DFT results

crystal  space group  functional  length of lattice vector a [Å]  unit-cell parameter b [Å]  lattice parameter c [Å]  theoretical density [g/cc]  average nearest-neighbour interatomic distance [Å]  β (conventional cell) [degrees]  experiment
Ag2ZnSiS4  Pc  hybrid DFT (HSE06)  6.438  6.599  10.20  4.302  2.261  128.8  density 4.366 g/cm³ (monoclinic, calculated from X-ray cell)